Computed values

compound	space group	case	theory	remark	result
monoclinic (P21/c) HfO2 with Ce on 6.25% of the cation sites	-	clamped to the polar phase's (001) plane at -3% biaxial strain, in its own lowest orientation, one quasi-random Hf30Ce2O64 cell	HSE06 on r²SCAN+rVV10 geometries	not checked against measurements	relative energy with respect to the ferroelectric Pca2_1 film -42.7 meV per formula unit
wurtzite AlN alloyed with Ga at 83.3% of the cation sites	-	stress-free, single Ga40Al8N48 special quasirandom structure, collective polarization reversal through the hexagonal-BN-like intermediate	r²SCAN+rVV10	not checked against measurements	polarization switching barrier 463.3 meV per formula unit; reaction energy of polarization switching, E_final − E_initial, without dopant rearrangement 0.0 meV per formula unit
Ir on Ta's site in amorphous Ir45Ta55	-	mean over sites	DFT (r2SCAN)	not checked against measurements; a learned potential made the glass; only 2 sites gave a value; sites were chosen for an easy hop of the host's atom	binding energy of the solute–V_Ta pair at neighbouring sites (positive = bound) -0.84 eV; migration barrier into a neighboring Ta vacancy 0.70 eV
the gas-phase reaction SeMe(NH2) → SeMe + NH2	-	-	a collision-limit estimate on ωB97M(2)//PBE0-D3(BJ)	not checked against measurements	log10 of an upper bound on the high-pressure rate constant in s⁻¹ at 200 °C -9.4; log10 of an upper bound on the high-pressure rate constant in s⁻¹ at 300 °C -4.7; log10 of an upper bound on the high-pressure rate constant in s⁻¹ at 400 °C -1.4
SiH3(NMe2) adsorbed on bare α-quartz SiO2(0001), closed by siloxane bridges	-	molecularly adsorbed at 0.70 per nm²	r²SCAN+rVV10	-	deformation energy of the surface 0.02 eV; deformation energy of the adsorbate 0.01 eV; interaction energy of the deformed adsorbate and surface -0.46 eV; non-local dispersion part of the adsorption energy -0.28 eV
TiCl4 on clean Re(0001)	-	molecularly adsorbed at 0.95 per nm²	vdW-DF2	-	shortest Ti(adsorbate)-Re(surface) bond length 2.68 Å
an intermediate of the gas-phase ligand exchange Al(CH3)2Cl + AlCl3 → Al(CH3)Cl2 + Al(CH3)Cl2	-	singlet, with both the old and the new bonds	ωB97M-V//ωB97X-D3(BJ)	not checked against measurements	enthalpy relative to the separated reactants at 298 K -105.2 kJ mol⁻¹
NaCl-type LaSb	-	r2SCAN-optimized geometry	LAK	without dispersion, so weakly bound layers or chains may lie too far apart; its Fermi surface is small, so slight doping could change this greatly	⟨vF⟩ 4.05 ×10⁵ m/s
gas-phase dissociative ionization e⁻ + TiCl3(StBu) → TiCl2(StBu)⁺ + Cl + 2 e⁻	-	-	B2GP-PLYP-D3(BJ)//ωB97X-D3(BJ)	not checked against measurements	thermochemical reaction threshold ΔE(0 K) 11.36 eV
fluorite-type CoSi2	-	r2SCAN-optimized geometry	DFT (r2SCAN)	-	ρ₀λ product (constant mean free path approximation) 9.33 ×10⁻¹⁶ Ω m²
H_i in a-In-Ga-Zn-O (In:Ga:Zn = 1:1:2)	-	Fermi level at the conduction band edge, relative to ½H2	HISS	a learned potential made the glass; the activation energy is too high, to judge by measurements	spread (σ) between samples of the lowest formation energy plus long-range migration barrier, charge +1 0.07 eV
isolated neutral Sr–Sr atom pair	-	CM-frame energies, classical scattering off the repulsive wall of the lowest electronic state found	scalar-relativistic CCSD(T)	not checked against measurements	momentum-transport cross section for collisions at 100 eV 5.37 Å²; momentum-transport cross section for collisions at 300 eV 3.16 Å²; momentum-transport cross section for collisions at 1000 eV 1.60 Å²
surface reaction C2H6_ads → C2H5_ads + H_ads on single-crystal Ir(211)	-	-	harmonic transition-state theory on RPBE//rev-vdW-DF2	the reactant is unbound in this method, so this means little	decadic logarithm of the forward rate coefficient in s⁻¹ at 200 °C 9.7; decadic logarithm of the forward rate coefficient in s⁻¹ at 300 °C 10.1; decadic logarithm of the forward rate coefficient in s⁻¹ at 400 °C 10.5
a-TiO2 slab with 4.1 surface OH per nm²	-	reaction O-H* + Ti(NMe2)4 → O-Ti(NMe2)3* + HNMe2 (Ti(NMe2)4 = tetrakis(dimethylamido)titanium) at a full inhibitor layer of aniline (bound by aniline + OH* → C6H6N* + H2O; 2.7 per nm²), supercell area 1.46 nm², p_gas = 10 Pa	transition-state theory on r²SCAN+rVV10	not checked against measurements; a surface atom is drawn up, over an unknown barrier; one patch of a glass that a learned potential made; the top may be a constrained point on the way into the layer; with estimated vibrations	base-10 logarithm of the per-site net rate in s⁻¹ at 150 °C, assuming no competing reactions 1.3; base-10 logarithm of the per-site net rate in s⁻¹ at 250 °C, assuming no competing reactions -0.2; base-10 logarithm of the per-site net rate in s⁻¹ at 350 °C, assuming no competing reactions -1.3
beta-Ga2O3	#12	H(i)-V(O) complex, O site, CN = 3 (Ga), d_avg = 1.91 Å, M = 0 μB (q = +3), 1 μB (q = +2), metastable at q = +3	HISS	it has rearranged away from the named sites; one charge is never the lowest (negative U); the pair isn't bound at some charges; one vibration describes it poorly; from an extrapolated curve; such barriers missed their lab check, and real ones can be far lower	classical electron capture barrier at charge +3 from the configuration coordinate diagram 0.05 eV; non-radiative electron-capture barrier by Marcus theory, starting from charge state +3 0.01 eV
Nb-Ir compound NbIr	#51	relaxed using the r2SCAN functional, b the shortest axis and a the longest	DFT (r2SCAN)	-	ballistic-limit conductance per cross-sectional area, current crossing the (111) plane 0.998 ×10¹⁵ S/m²